{"compound": "an NbOI2-type monolayer of NbOI2", "system": "at +2% biaxial strain, in a form with no polar shift, on the polar form's lattice", "method": "DFT (LDA)", "remark": "not checked against measurements", "relative energy (polar phase set to zero) [meV per 8-atom cell]": 24.21}
{"compound": "single-layer NbOBr₂ with the NbOI₂-type structure", "system": "at +4% strain along the halogen-bridged axis with the other axis held, in a form with no polar shift, on the polar form's lattice", "method": "DFT-PBEsol", "remark": "not checked against measurements", "relative energy (polar phase set to zero) [meV per 8-atom cell]": 15.92}